Simulation summary

When Sb diffusion via vacancies in TiAlN2 (I4_1/amd) (atomically ordered alloy, impurity substituting for nitrogen and paired with a vacant nitrogen site) is calculated with RPBE on r2SCAN geometries (remark: not checked against measurements), the E_b(solute–vacancy), with E_b > 0 for attraction is 0.98 eV. When Ca diffusion via vacancies in Ta2C (P-3m1) (substituting for Ta, as a complex with a vacant Ta site) is calculated with optB86b-vdW on r2SCAN geometries (remark: not checked against measurements), the E_b(solute–vacancy), with E_b > 0 for attraction is 1.44 eV. When Sn migration by the vacancy mechanism in TaC (Fm-3m) (on C's site, paired with a vacancy of C) is calculated with RPBE on r2SCAN geometries (remark: not checked against measurements), the E_b(solute–vacancy), with E_b > 0 for attraction is 0.27 eV. When Au diffusion via vacancies in V2N (P-31m) (substituting for V, as a complex with a vacant V site) is calculated with optB86b-vdW on r2SCAN geometries (remark: not checked against measurements; the host rearranges differently round the pair and the lone vacancy), the E_b(solute–vacancy), with E_b > 0 for attraction is 1.06 eV. We ran PBEsol on r2SCAN geometries on Sn diffusion via vacancies in HfN (Fm-3m) (substituting for Hf, as a complex with a vacant Hf site) (remark: not checked against measurements) and found that its E_b(solute–vacancy), with E_b > 0 for attraction is 0.21 eV. We ran optB86b-vdW on r2SCAN geometries on Mg migration by the vacancy mechanism in Ni2Al3 (P-3m1) (starting from Mg on Ni's site and a vacancy of Ni, whose lowest pair has Mg moved to Al's site) (remark: not checked against measurements; the host rearranges differently round the pair and the lone vacancy) and found that its E_b(solute–vacancy), with E_b > 0 for attraction is 0.44 eV. We ran optB86b-vdW on r2SCAN geometries on Cd diffusion via vacancies in ZrC (Fm-3m) (substituting for C, as a complex with a vacant C site) (remark: not checked against measurements) and found that its E_b(solute–vacancy), with E_b > 0 for attraction is 0.12 eV. When Ga diffusion via vacancies in RhAl (Pm-3m) (substituting for Al, as a complex with a vacant Al site) is calculated with optB86b-vdW on r2SCAN geometries (remark: not checked against measurements), the E_b(solute–vacancy), with E_b > 0 for attraction is 0.11 eV. We ran r²SCAN on Co migration by the vacancy mechanism in TiSi (Pnma) (on Ti's site, paired with a vacancy of Ti, axes b < c < a) (remark: not checked against measurements) and found that its E_b(solute–vacancy), with E_b > 0 for attraction is 0.38 eV. We ran optB86b-vdW on r2SCAN geometries on Mg migration by the vacancy mechanism in Nb4N3 (I4/mmm) (on Nb's site, paired with a vacancy of Nb) (remark: not checked against measurements) and found that its E_b(solute–vacancy), with E_b > 0 for attraction is 0.08 eV. When Ru diffusion via vacancies in Ni2Si (Pnma) (Ni sublattice, paired with V_Ni, lattice parameters b < a < c) is calculated with r²SCAN (remark: not checked against measurements), the E_b(solute–vacancy), with E_b > 0 for attraction is 0.13 eV. When K diffusion via vacancies in RuAl (Pm-3m) (substituting for Ru, as a complex with a vacant Ru site) is calculated with RPBE on r2SCAN geometries (remark: not checked against measurements; may not be converged with the cell's size), the E_b(solute–vacancy), with E_b > 0 for attraction is 0.66 eV. We ran r²SCAN on Bi migration by the vacancy mechanism in VN (P-6m2) (on V's site, paired with a vacancy of V) (remark: not checked against measurements; a structure wasn't relaxed in its final electronic state) and found that its E_b(solute–vacancy), with E_b > 0 for attraction is 1.15 eV. When Ni diffusion via vacancies in IrAl (Pm-3m) (substituting for Al, as a complex with a vacant Al site) is calculated with PBEsol on r2SCAN geometries (remark: not checked against measurements; may not be converged with the cell's size), the E_b(solute–vacancy), with E_b > 0 for attraction is -0.27 eV. We ran PBEsol on r2SCAN geometries on Ge diffusion via vacancies in NbB2 (P6/mmm) (substituting for Nb, as a complex with a vacant Nb site) (remark: not checked against measurements) and found that its E_b(solute–vacancy), with E_b > 0 for attraction is 0.11 eV. We ran PBEsol on r2SCAN geometries on Li diffusion via vacancies in ZrSi2 (Cmcm) (replacing Si, paired with a vacancy on the Si sublattice, axis lengths c < a < b) (remark: not checked against measurements) and found that its E_b(solute–vacancy), with E_b > 0 for attraction is -0.22 eV. We ran RPBE on r2SCAN geometries on Ir migration by the vacancy mechanism in NiSi (Pnma) (starting from Ir on Si's site and a vacancy of Si, whose lowest pair has Ir moved to Ni's site, axes b < a < c) (remark: not checked against measurements; the host rearranges differently round the pair and the lone vacancy) and found that its E_b(solute–vacancy), with E_b > 0 for attraction is 0.98 eV. When Fe diffusion via vacancies in IrO2 (P4_2/mnm) (substituting for Ir, as a complex with a vacant Ir site) is calculated with RPBE on r2SCAN geometries (remark: not checked against measurements), the E_b(solute–vacancy), with E_b > 0 for attraction is 0.00 eV. When Zn diffusion via vacancies in Ru2Al3 (I4/mmm) (substituting for Ru, as a complex with a vacant Ru site) is calculated with r²SCAN (remark: not checked against measurements), the E_b(solute–vacancy), with E_b > 0 for attraction is 0.39 eV. We ran optB86b-vdW on r2SCAN geometries on Be diffusion via vacancies in V2AlC (P6_3/mmc) (substituting for Al, as a complex with a vacant Al site) (remark: not checked against measurements) and found that its E_b(solute–vacancy), with E_b > 0 for attraction is -0.07 eV. We ran optB86b-vdW on r2SCAN geometries on Sb diffusion via vacancies in NbN (P-6m2) (substituting for Nb, as a complex with a vacant Nb site) (remark: not checked against measurements) and found that its E_b(solute–vacancy), with E_b > 0 for attraction is 0.29 eV. When Os migration by the vacancy mechanism in NbC (Fm-3m) (on C's site, paired with a vacancy of C) is calculated with r²SCAN (remark: not checked against measurements), the E_b(solute–vacancy), with E_b > 0 for attraction is -0.01 eV. When Ti diffusion via vacancies in MoC (P-6m2) (substituting for Mo, as a complex with a vacant Mo site) is calculated with r²SCAN (remark: not checked against measurements), the E_b(solute–vacancy), with E_b > 0 for attraction is 0.32 eV. We ran r²SCAN on Ga diffusion via vacancies in RuSi (Pm-3m) (substituting for Si, as a complex with a vacant Si site) (remark: not checked against measurements; may not be converged with the cell's size) and found that its E_b(solute–vacancy), with E_b > 0 for attraction is -0.17 eV.